First-principles data

- ordered Al0.75In0.25As [P-43m], pressure: 3 GPa: r2SCAN ε(0) 10.8